unmodified HfO2(001) in the monoclinic phase, ordered monolayer of the amine C6H7N (R-NH2 → RNH2*, R = phenyl) | BEEF-vdW on rev-vdW-DF2 geometries (remark: this kind of calculation missed its lab check; at one density or more, includes a rearrangement of the surface) | energetically most favourable coverage on a per-molecule basis, of 2.53 and 3.79 2.53 molecules/nm²
pristine (0001) facet of Ru, ordered monolayer of the amine C12H27N (R-NH2 → RNH2*, R = dodecyl) | r2SCAN+rVV10 on rev-vdW-DF2 geometries (remark: this kind of calculation missed its lab check) | molecular areal density of lowest energy per molecule (candidates 3.97, 4.54 and 5.29) 3.97 molecules/nm²
α-Al2O3 (surface orientation (0001), no adsorbates), ordered monolayer of the carboxylic acid C3H6O2 (R-COOH → RCOO* + H*, R = ethyl, H* on a surface anion) | r2SCAN+rVV10 on rev-vdW-DF2 geometries (remark: this kind of calculation missed its lab check; at one density or more, a surface atom has sunk, which raises the work function, and another form may be as low) | molecular areal density of lowest energy per molecule (candidates 2.56, 3.41 and 5.11) 3.41 molecules/nm²
hydroxylated (0001) surface of α-quartz SiO2 (geminal silanols, 9.7 OH/nm²), ordered monolayer of the silanetriol C10H7F17O3Si (O-H* + R-Si(OH)3 → O-Si(OH)2R* + H2O, R = 1H,1H,2H,2H-perfluorodecyl) | optB88-vdW on rev-vdW-DF2 geometries (remark: this kind of calculation missed its lab check; the silanes aren't cross-linked) | energetically most favourable coverage on a per-molecule basis, of 2.44 and 3.25 2.44 molecules/nm²
pristine (110) facet of Mo, ordered monolayer of the thiol C18H38S (R-SH → RS* + ½ H2, R = octadecyl) | BEEF-vdW on rev-vdW-DF2 geometries (remark: this kind of calculation missed its lab check) | molecular areal density of lowest energy per molecule (candidates 3.58, 4.09 and 4.77) 3.58 molecules/nm²
pristine (110) facet of W, ordered monolayer of the phosphonic acid C12H27O3P (R-PO(OH)2 → RPO3H* + ½ H2, R = dodecyl) | rev-vdW-DF2 (remark: this kind of calculation missed its lab check) | molecular areal density of lowest energy per molecule (candidates 3.54, 4.04 and 4.72) 4.72 molecules/nm²
uncoated Cu2O(111) substrate, ordered monolayer of the alcohol C10H5F17O (R-OH → RO* + H*, R = 1H,1H,2H,2H-perfluorodecyl, H* on a surface anion) | rev-vdW-DF2 (remark: this kind of calculation missed its lab check; a non-stoichiometric surface may be more stable; at one density or more, protons moved, so the layer isn't quite the equation's product; at one density or more, includes a rearrangement of the surface; at one density or more, the reference surface relaxed to a lower form) | molecular areal density of lowest energy per molecule (candidates 1.61, 2.15 and 3.23) 3.23 molecules/nm²
pristine (110) facet of Ta, ordered monolayer of the phosphonic acid C6H7O3P (R-PO(OH)2 → RPO3H* + ½ H2, R = phenyl) | rev-vdW-DF2 (remark: this kind of calculation missed its lab check; at one density or more, a proton has passed between the heads, so the equation gives their average form) | molecular areal density of lowest energy per molecule (candidates 3.72, 4.35 and 5.21) 3.72 molecules/nm²
H-passivated Si(111) surface with one H per top-layer Si, ordered monolayer of the alkyne C12H5F17 (Si-H* + R-C≡CH → Si-CH=CHR*, R = 1H,1H,2H,2H-perfluorodecyl) | rev-vdW-DF2 (remark: this kind of calculation missed its lab check) | molecular areal density of lowest energy per molecule (candidates 2.23, 2.61 and 3.13) 3.13 molecules/nm²
pristine (0001) facet of Co, ordered monolayer of the phosphonic acid C6H7O3P (R-PO(OH)2 → RPO3* + H2, R = phenyl) | BEEF-vdW on rev-vdW-DF2 geometries (remark: this kind of calculation missed its lab check) | molecular areal density of lowest energy per molecule (candidates 3.17, 3.81 and 4.76) 4.76 molecules/nm²
bare monoclinic ZrO2(-111), ordered monolayer of the phosphonic acid C6H7O3P (R-PO(OH)2 → RPO3H* + H*, R = phenyl, H* on a surface anion) | optB88-vdW on rev-vdW-DF2 geometries (remark: this kind of calculation missed its lab check; at one density or more, protons moved, so the layer isn't quite the equation's product) | energetically most favourable coverage on a per-molecule basis, of 2.25 and 4.51 2.25 molecules/nm²
pristine (111) facet of Cu, ordered monolayer of the carboxylic acid C12H24O2 (R-COOH → RCOO* + ½ H2, R = undecyl) | rev-vdW-DF2 (remark: this kind of calculation missed its lab check) | molecular areal density of lowest energy per molecule (candidates 3.64, 4.55 and 5.21) 4.55 molecules/nm²